Calculated properties

YGaCl (P3̄m1) | r²SCAN+rVV10 | E_exf per unit area 13.2 meV Å⁻² | single-layer E_vac − E_VBM (E_vac − EF for a metal) 4.08 eV | net magnetic moment per unit area of a freestanding monolayer 0 μB per nm² | computed bandgap difference ΔEg (isolated layer minus bulk crystal) 0.00 eV | vacuum level offset ΔE_vac between the two sides of an isolated layer 0.00 eV
Li5Co3O8 (P2/m) | r²SCAN+U | largest atomic magnetic moment 0.93 μ_B | saturation magnetization 0.00 T | energy advantage of parallel spin alignment over the best alternative arrangement -2 meV per magnetic atom
Ba₄Mg₂O₃N₂ (P3̄m1) | r²SCAN | computed direct band gap 1.66 eV
Os₃IrAlSi₃ (R3), spin polarisation off | r²SCAN+rVV10 | formation energy -0.45 eV atom⁻¹
W₂O₄NCl (Pm) | r²SCAN+D4 | E_exf per unit area 11.6 meV Å⁻²
Au₂GaBS₄ (I222) | r²SCAN | magnetic moment 0.00 Bohr magnetons per atom
Ca2MgMn2As2O2 (I4/mmm), double counting: following, kelvin: 600 | PBEsol+DMFT at 600 K with no U on the anions, paramagnetic | band gap of the paramagnetic state from DMFT 0.7 eV | max. long-lived local moment mz (DMFT, PM phase) 4.4 μ_B | largest DMFT instantaneous local moment m_inst along the spin quantisation axis 4.50 μ_B
Cu3Ru7O20 (Cmmm) | r²SCAN | formation energy -1.02 eV atom⁻¹